When HgSbP [Cm] is calculated with rVV10, the lattice constant a is 6.576 Å, the lattice constant b is 3.793 Å, the density is 6.714 g/cm³, the mean distance to the nearest neighbour is 2.878 Å and the mean distance from Sb to its 3 nearest neighbours is 2.622 Å.
We ran HSE06+D3 on Ca2AsPS6 [R3] (+0.5% biaxial strain in the (0001) plane) and found that its lattice constant a is 6.600 Å, its lattice constant c is 20.11 Å, its density is 2.485 g/cm³, its mean distance to the nearest neighbour is 2.240 Å, its shortest distance from Ca to its first shell of neighbours is 2.838 Å and its longest distance from Ca to its first shell of neighbours is 2.912 Å.
When TiTa2Nb3C3 [R3] is calculated with r²SCAN, the lattice constant a is 5.385 Å, the lattice constant c is 14.87 Å, the density is 9.668 g/cm³ and the mean distance to the nearest neighbour is 2.174 Å.
We ran r²SCAN on strontium hafnium platinum oxide (Sr2HfPtO6) [C2/m] (biaxially strained by +1.5% in the (001) plane) and found that its lattice constant a is 9.969 Å, its lattice constant b is 5.744 Å, its lattice constant c is 5.691 Å, its density is 8.139 g/cm³, its mean distance to the nearest neighbour is 2.125 Å and its shortest distance from Pt to its first shell of neighbours is 2.016 Å.
When actinium thallium selenide (AcTlSe2) [R-3m] is calculated with r²SCAN, the lattice constant a is 4.568 Å, the lattice constant c is 22.98 Å, the density is 7.072 g/cm³ and the mean distance to the nearest neighbour is 3.195 Å.
When ZrTiSi [P4/nmm] is calculated with r²SCAN, the lattice constant a is 3.799 Å, the lattice constant c is 7.326 Å, the density is 5.252 g/cm³, the mean distance to the nearest neighbour is 2.712 Å and the mean distance from Si to its 9 nearest neighbours is 2.740 Å.
We ran r²SCAN+D3(BJ) on CdI2-type NiO2 ([1-100] axis strained uniaxially by -0.75%) and found that its lattice constant a is 2.766 Å, its lattice constant c is 4.361 Å, its density is 5.188 g/cm³, its mean distance to the nearest neighbour is 1.856 Å, its shortest distance from O to its first shell of neighbours is 1.856 Å and its longest distance from O to its first shell of neighbours is 1.861 Å.
When Ga3PAs2 [I-4m2] (-1.2% biaxial strain in the (001) plane) is calculated with r²SCAN, the lattice constant a is 3.910 Å, the lattice constant c is 16.93 Å, the density is 5.003 g/cm³, the mean distance to the nearest neighbour is 2.402 Å, the shortest distance from Ga to its first shell of neighbours is 2.374 Å and the longest distance from Ga to its first shell of neighbours is 2.431 Å.
We ran r²SCAN on N2H8AtCl [F-43m] (P = 1.5 GPa) and found that its lattice constant a is 8.185 Å, its density is 3.410 g/cm³, its mean distance to the nearest neighbour is 1.278 Å, its shortest distance from H to its first shell of neighbours is 1.031 Å, its longest distance from H to its first shell of neighbours is 1.031 Å and its change in volume is -6.721 %.
When ZnSiAs2 [R3m] (P = 3 GPa) is calculated with r²SCAN, the lattice constant a is 3.906 Å, the lattice constant c is 19.02 Å, the density is 4.823 g/cm³, the mean distance to the nearest neighbour is 2.331 Å, the shortest distance from Zn to its first shell of neighbours is 2.341 Å and the longest distance from Zn to its first shell of neighbours is 2.481 Å. Experiment gives ZnSiAs2 (chalcopyrite, I-42d) at ambient pressure a density of 4.7 g/cm³.
We ran r²SCAN on InGa2N3 [I-4m2] (+3% uniaxial strain along [001]) and found that its lattice constant a is 3.255 Å, its lattice constant c is 14.54 Å, its density is 6.388 g/cm³, its mean distance to the nearest neighbour is 2.001 Å, its shortest distance from N to its first shell of neighbours is 1.970 Å and its longest distance from N to its first shell of neighbours is 2.147 Å.
When AlB4N5 [I-4m2] (P = 5 GPa) is calculated with r²SCAN, the lattice constant a is 2.631 Å, the lattice constant c is 19.06 Å, the density is 3.529 g/cm³, the mean distance to the nearest neighbour is 1.605 Å, the shortest distance from N to its first shell of neighbours is 1.581 Å and the longest distance from N to its first shell of neighbours is 1.589 Å.
We ran r²SCAN on zinc indium titanium oxide (ZnIn2TiO6) [R3] and found that its lattice constant a is 5.313 Å, its lattice constant c is 14.19 Å, its density is 6.301 g/cm³, its mean distance to the nearest neighbour is 1.968 Å, its shortest distance from Zn to its first shell of neighbours is 1.975 Å and its longest distance from Zn to its first shell of neighbours is 1.975 Å.
When Y2In2Se5S [Cm] (-1.5% uniaxial strain along [001]) is calculated with r²SCAN+D3(BJ), the lattice constant a is 20.42 Å, the lattice constant b is 4.140 Å, the lattice constant c is 7.016 Å, the density is 4.952 g/cm³, the mean distance to the nearest neighbour is 2.630 Å and the shortest distance from Se to its first shell of neighbours is 2.530 Å.
We ran HSE on zinc tin oxide (ZnSnO3) [Amm2] and found that its lattice constant a is 3.203 Å, its lattice constant b is 5.862 Å, its lattice constant c is 8.911 Å, its density is 4.607 g/cm³, its mean distance to the nearest neighbour is 1.959 Å and its mean distance from Zn to its 5 nearest neighbours is 2.069 Å.
When B2 FeAl is calculated with r²SCAN, the lattice constant a is 2.850 Å, the density is 5.940 g/cm³, the mean distance to the nearest neighbour is 2.468 Å and the mean distance from Fe to its 8 nearest neighbours is 2.468 Å. In the lab, it shows a = 2.903 Å (CsCl type) and a density of 5.56 g/cm³.
When LiSc2TaO6 [R3] (+1.5% biaxial strain in the (0001) plane) is calculated with HSE, the lattice constant a is 5.355 Å, the lattice constant c is 14.28 Å, the density is 5.250 g/cm³, the mean distance to the nearest neighbour is 2.011 Å, the shortest distance from Ta to its first shell of neighbours is 1.930 Å and the longest distance from Ta to its first shell of neighbours is 2.067 Å.
When aluminum arsenide (AlAs) [P42/mnm] ([110] axis strained uniaxially by -3.6%) is calculated with r²SCAN, the lattice constant a is 6.815 Å, the lattice constant c is 4.065 Å, the density is 3.590 g/cm³, the mean distance to the nearest neighbour is 2.434 Å, the shortest distance from As to its first shell of neighbours is 2.425 Å and the longest distance from As to its first shell of neighbours is 2.464 Å. As measured, unstrained AlAs (phase not stated) has a density of 3760 kg/m³ (4 K).
When MgCd3Hg2S6 [P3m1] (+0.8% uniaxial strain along [11-20]) is calculated with HSE, the lattice constant a is 4.152 Å, the lattice constant c is 20.18 Å, the density is 5.234 g/cm³, the mean distance to the nearest neighbour is 2.528 Å, the shortest distance from Mg to its first shell of neighbours is 2.456 Å and the longest distance from Mg to its first shell of neighbours is 2.502 Å.
When copper mercury indium telluride (CuHg2InTe4) [Cm] (biaxially strained by +1.2% in the (010) plane) is calculated with r²SCAN, the lattice constant a is 17.01 Å, the lattice constant b is 4.467 Å, the lattice constant c is 7.905 Å, the density is 6.803 g/cm³, the mean distance to the nearest neighbour is 2.719 Å and the shortest distance from Hg to its first shell of neighbours is 2.784 Å.
When MgIn2SnAs4 [I-42m] (+1% biaxial strain in the (001) plane) is calculated with HSE, the lattice constant a is 6.162 Å, the lattice constant c is 11.93 Å, the density is 4.929 g/cm³, the mean distance to the nearest neighbour is 2.631 Å, the shortest distance from Mg to its first shell of neighbours is 2.632 Å and the longest distance from Mg to its first shell of neighbours is 2.632 Å.
When magnesium cadmium zinc sulfide (MgCdZn2S4) [I-42m] ([110] axis strained uniaxially by -1.5%) is calculated with r²SCAN, the lattice constant a is 5.508 Å, the lattice constant c is 11.37 Å, the density is 3.811 g/cm³, the mean distance to the nearest neighbour is 2.379 Å, the shortest distance from Zn to its first shell of neighbours is 2.345 Å and the longest distance from Zn to its first shell of neighbours is 2.352 Å.
When Fe2CoPtNi2 [P4mm] is calculated with r²SCAN, the lattice constant a is 2.594 Å, the lattice constant c is 10.70 Å, the density is 11.15 g/cm³, the mean distance to the nearest neighbour is 2.529 Å, the shortest distance from Fe to its first shell of neighbours is 2.501 Å and the longest distance from Fe to its first shell of neighbours is 2.594 Å.
We ran r²SCAN on niobium palladium silicide (Nb2PdSi2) [Immm] ([100] axis strained uniaxially by +1.5%) and found that its lattice constant a is 3.826 Å, its lattice constant b is 5.195 Å, its lattice constant c is 7.694 Å, its density is 7.566 g/cm³, its mean distance to the nearest neighbour is 2.498 Å and its shortest distance from Nb to its first shell of neighbours is 2.710 Å.
When intermetallic Y2ZrRh3 [P-3m1] is calculated with r²SCAN, the lattice constant a is 4.745 Å, the lattice constant c is 5.904 Å, the density is 8.335 g/cm³ and the mean distance to the nearest neighbour is 2.839 Å.
When Hf2PtSe3Te3 [Cm] (-2% uniaxial strain along [010]) is calculated with r²SCAN+D3(BJ), the lattice constant a is 14.59 Å, the lattice constant b is 3.792 Å, the lattice constant c is 9.074 Å, the density is 8.131 g/cm³, the mean distance to the nearest neighbour is 2.645 Å and the shortest distance from Te to its first shell of neighbours is 2.687 Å.
When magnesium zinc cadmium selenide (Mg2ZnCdSe4) [Cm] (biaxially strained by +1% in the (010) plane) is calculated with r²SCAN, the lattice constant a is 14.06 Å, the lattice constant b is 4.148 Å, the lattice constant c is 7.321 Å, the density is 4.284 g/cm³, the mean distance to the nearest neighbour is 2.534 Å and the shortest distance from Se to its first shell of neighbours is 2.470 Å.
When GaAlB2N4 [Amm2] (biaxially strained by +0.8% in the (001) plane) is calculated with r²SCAN, the lattice constant a is 2.835 Å, the lattice constant b is 5.666 Å, the lattice constant c is 8.300 Å, the density is 4.343 g/cm³, the mean distance to the nearest neighbour is 1.702 Å and the shortest distance from Al to its first shell of neighbours is 1.849 Å.
We ran r²SCAN on Lu2AsBi [R-3m] (biaxially strained by +1.2% in the (0001) plane) and found that its lattice constant a is 4.219 Å, its lattice constant c is 20.61 Å, its density is 9.938 g/cm³, its mean distance to the nearest neighbour is 2.938 Å, its shortest distance from As to its first shell of neighbours is 2.892 Å and its longest distance from As to its first shell of neighbours is 2.892 Å.
When MgZn4S4Se [R3m] (+2% biaxial strain in the (0001) plane) is calculated with r²SCAN, the lattice constant a is 3.963 Å, the lattice constant c is 47.14 Å, the density is 3.831 g/cm³, the mean distance to the nearest neighbour is 2.371 Å, the shortest distance from Zn to its first shell of neighbours is 2.340 Å and the longest distance from Zn to its first shell of neighbours is 2.455 Å.
We ran GGA-PBEsol on intermetallic HfAg [P4/nmm] and found that its lattice constant a is 3.397 Å, its lattice constant c is 6.495 Å, its density is 12.69 g/cm³ and its mean distance to the nearest neighbour is 2.852 Å.
We ran r²SCAN on Pb2SnSSe2 [Fmm2] and found that its lattice constant a is 6.071 Å, its lattice constant b is 6.072 Å, its lattice constant c is 18.14 Å, its density is 7.182 g/cm³, its mean distance to the nearest neighbour is 2.970 Å and its mean distance from Pb to its 6 nearest neighbours is 3.044 Å.